With r2SCAN, we obtain for F_i in a-In-Ga-O (In:Ga = 1:5) (-1 charge state, F as fluoride coordinated to two Ga atoms at 1.98 and 2.01 Å) (remark: a learned potential made the glass) a maximum harmonic wavenumber ν̃_max of the defect atoms, host held fixed of 380 1/cm and a Bader charge q_Bader of that F of -0.80 e.
Calculations on O_i defect in amorphous In-Ga-Zn oxide, cation ratio In:Ga:Zn = 2:1:1 (charge -2, as an oxide ion, with O bonded to Ga at 1.86 Å, Ga at 1.93 Å, In at 2.16 Å) with r2SCAN (remark: a learned potential made the glass) yield a maximum harmonic wavenumber ν̃_max of the defect atoms, host held fixed of 612 1/cm and a Bader charge q_Bader of that O of -1.32 e.
With r2SCAN, we obtain for F_i defect in amorphous In-Ga-Zn oxide, cation ratio In:Ga:Zn = 2:3:1 (fluoride-type F with nearest neighbors Ga and In at 2.08 and 2.12 Å, defect in the -1 state) (remark: a learned potential made the glass) a maximum harmonic wavenumber ν̃_max of the defect atoms, host held fixed of 388 1/cm and a Bader charge q_Bader of that F of -0.80 e.
Calculations on one added water molecule (whole or as two hydroxyls) in amorphous InGaZnO4 of low density (5.24 g/cm³) (charge 0, as two hydroxyls, with O bonded to Zn at 1.99 Å, Zn at 2.04 Å, In at 2.25 Å, and O bonded to Zn at 2.02 Å, In at 2.18 Å) with r2SCAN (remark: a learned potential made the glass) yield a maximum harmonic wavenumber ν̃_max of the defect atoms, host held fixed of 3597 1/cm and a mean q_Bader of that O of -1.27 e.
Calculations on F_i in a-In-Ga-O (In:Ga = 1:1) (fluoride-type F with nearest neighbors Ga and In at 1.99 and 2.11 Å, defect in the -1 state) with r2SCAN (remark: a learned potential made the glass) yield a maximum harmonic wavenumber ν̃_max of the defect atoms, host held fixed of 408 1/cm and a Bader charge q_Bader of that F of -0.79 e.
With r2SCAN, we obtain for interstitial Cl in amorphous In-Zn oxide (In:Zn = 1:1) (charge -1, as a chloride ion, with Cl bonded to In at 2.59 Å, Zn at 2.73 Å, Zn at 2.74 Å, In at 2.85 Å) (remark: a learned potential made the glass) a maximum harmonic wavenumber ν̃_max of the defect atoms, host held fixed of 243 1/cm and a Bader charge q_Bader of that Cl of -0.70 e.
With r2SCAN, we obtain for O_i defect in amorphous In-Ga-Zn oxide, cation ratio In:Ga:Zn = 1:2:1 (charge -2, as an oxide ion, with O bonded to Ga at 1.84 Å, Zn at 1.97 Å, In at 2.07 Å) (remark: a learned potential made the glass) a maximum harmonic wavenumber ν̃_max of the defect atoms, host held fixed of 698 1/cm and a Bader charge q_Bader of that O of -1.30 e.
With r2SCAN, we obtain for Cl_i in a-Ga-Zn-O (Ga:Zn = 5:1) (charge -1, as a chloride ion, with Cl bonded to Ga at 2.38 Å, Ga at 2.44 Å, Zn at 2.82 Å) (remark: a learned potential made the glass) a maximum harmonic wavenumber ν̃_max of the defect atoms, host held fixed of 266 1/cm and a Bader charge q_Bader of that Cl of -0.64 e.
Calculations on substitutional F at the O site in a-InGaZnO with In:Ga:Zn = 1:3:2 (charge -1, as a fluoride ion, with two electrons trapped near it, with F bonded to Zn at 2.00 Å, Zn at 2.07 Å, In at 2.23 Å) with r2SCAN (remark: a learned potential made the glass) yield a maximum harmonic wavenumber ν̃_max of the defect atoms, host held fixed of 402 1/cm and a Bader charge q_Bader of that F of -0.80 e.
With r2SCAN, we obtain for N on O's site in amorphous In-Ga oxide (In:Ga = 1:2) (charge -1, as a nitride ion, with N bonded to Ga at 1.80 Å, Ga at 1.84 Å, In at 2.02 Å) (remark: a learned potential made the glass) a maximum harmonic wavenumber ν̃_max of the defect atoms, host held fixed of 867 1/cm and a Bader charge q_Bader of that N of -1.60 e.
Calculations on O_i in a-In-Zn-O (In:Zn = 5:1) (charge -2, as an oxide ion, with O bonded to Zn at 1.90 Å, Zn at 1.94 Å, In at 2.02 Å) with r2SCAN (remark: a learned potential made the glass; in a larger cell the conduction band may take its electrons) yield a maximum harmonic wavenumber ν̃_max of the defect atoms, host held fixed of 623 1/cm and a Bader charge q_Bader of that O of -1.24 e.
With r2SCAN, we obtain for F_i in a-In-Zn-O (In:Zn = 2:1) (q = -1, μ_3-fluoride, In–F = 2.13 Å, Zn–F = 2.25 and 2.30 Å) (remark: a learned potential made the glass) a maximum harmonic wavenumber ν̃_max of the defect atoms, host held fixed of 395 1/cm and a Bader charge q_Bader of that F of -0.82 e.
With r2SCAN, we obtain for a single H2O inserted into amorphous In-Ga-Zn oxide (2:1:2 cation ratio) as an intact molecule or an OH pair (charge 0, as a whole molecule, with O bonded to Zn at 2.07 Å) (remark: a learned potential made the glass) a maximum harmonic wavenumber ν̃_max of the defect atoms, host held fixed of 3586 1/cm and a Bader charge q_Bader of that O of -1.25 e.
Calculations on O_i in a-In-Zn-O (In:Zn = 1:5) (charge -2, as an oxide ion, with O bonded to Zn at 1.92 Å, Zn at 1.93 Å, In at 2.12 Å, Zn at 2.32 Å) with r2SCAN (remark: a learned potential made the glass) yield a maximum harmonic wavenumber ν̃_max of the defect atoms, host held fixed of 594 1/cm and a Bader charge q_Bader of that O of -1.29 e.
With r2SCAN, we obtain for one added water molecule (whole or as two hydroxyls) in amorphous In-Ga-Zn oxide (In:Ga:Zn = 1:3:6) (charge 0, as two hydroxyls, with O bonded to Ga at 1.93 Å, Zn at 2.18 Å, In at 2.28 Å, and O bonded to Zn at 2.00 Å, Zn at 2.08 Å, Ga at 2.12 Å) (remark: a learned potential made the glass) a maximum harmonic wavenumber ν̃_max of the defect atoms, host held fixed of 3711 1/cm and a mean q_Bader of that O of -1.29 e.
Calculations on amorphous gallium zinc oxide (1:5 Ga:Zn) with one O replaced by Cl (charge +1, as a chloride ion, with Cl bonded to Ga at 2.24 Å, Ga at 2.53 Å, Zn at 2.63 Å) with r2SCAN (remark: a learned potential made the glass) yield a maximum harmonic wavenumber ν̃_max of the defect atoms, host held fixed of 314 1/cm and a Bader charge q_Bader of that Cl of -0.64 e.
With r2SCAN, we obtain for substitutional N at the O site in a-InGaZnO with In:Ga:Zn = 4:1:1 (charge -1, as a nitride ion, with N bonded to In at 2.08 Å, In at 2.15 Å, In at 2.24 Å, In at 2.33 Å) (remark: a learned potential made the glass) a maximum harmonic wavenumber ν̃_max of the defect atoms, host held fixed of 637 1/cm and a Bader charge q_Bader of that N of -1.51 e.
With r2SCAN, we obtain for F_i defect in amorphous In-Ga-Zn oxide, cation ratio In:Ga:Zn = 1:1:2 (q = -1, μ_3-fluoride, Zn–F = 2.10 Å, In–F = 2.20 and 2.44 Å) (remark: a learned potential made the glass) a maximum harmonic wavenumber ν̃_max of the defect atoms, host held fixed of 336 1/cm and a Bader charge q_Bader of that F of -0.81 e.
Calculations on N on O's site in amorphous In-Ga-Zn oxide (In:Ga:Zn = 1:1:4) (charge -1, as a nitride ion, with N bonded to Zn at 1.83 Å, Zn at 1.88 Å, Zn at 1.88 Å, In at 2.15 Å) with r2SCAN (remark: a learned potential made the glass; in a larger cell the conduction band may take its electrons) yield a maximum harmonic wavenumber ν̃_max of the defect atoms, host held fixed of 708 1/cm and a Bader charge q_Bader of that N of -1.51 e.
With r2SCAN, we obtain for N on O's site in amorphous In-Ga oxide (In:Ga = 2:1) (charge -1, as a nitride ion, with N bonded to Ga at 1.89 Å, Ga at 1.92 Å, Ga at 1.95 Å, In at 2.24 Å) (remark: a learned potential made the glass) a maximum harmonic wavenumber ν̃_max of the defect atoms, host held fixed of 726 1/cm and a Bader charge q_Bader of that N of -1.61 e.
Calculations on interstitial O in non-crystalline Ga2O3 (charge -2, as an oxide ion, with O bonded to Ga at 1.81 Å, Ga at 1.89 Å, Ga at 2.03 Å) with r2SCAN (remark: a learned potential made the glass) yield a maximum harmonic wavenumber ν̃_max of the defect atoms, host held fixed of 757 1/cm and a Bader charge q_Bader of that O of -1.33 e.
Calculations on Cl on O's site in amorphous In-Ga-Zn oxide (In:Ga:Zn = 3:2:1) (charge +1, as a chloride ion, with Cl bonded to In at 2.45 Å, Ga at 2.61 Å, In at 2.64 Å) with r2SCAN (remark: a learned potential made the glass) yield a maximum harmonic wavenumber ν̃_max of the defect atoms, host held fixed of 312 1/cm and a Bader charge q_Bader of that Cl of -0.68 e.
Calculations on interstitial Cl in amorphous Ga-Zn oxide (Ga:Zn = 2:1) (charge -1, as a chloride ion, with Cl bonded to Zn at 2.29 Å, Ga at 2.42 Å) with r2SCAN (remark: a learned potential made the glass) yield a maximum harmonic wavenumber ν̃_max of the defect atoms, host held fixed of 296 1/cm and a Bader charge q_Bader of that Cl of -0.67 e.
Calculations on substitutional N at the O site in a-InGaZnO with In:Ga:Zn = 2:2:1 (charge -1, as a nitride ion, with N bonded to Ga at 1.90 Å, Ga at 1.92 Å, In at 2.15 Å, In at 2.26 Å) with r2SCAN (remark: a learned potential made the glass) yield a maximum harmonic wavenumber ν̃_max of the defect atoms, host held fixed of 721 1/cm and a Bader charge q_Bader of that N of -1.60 e.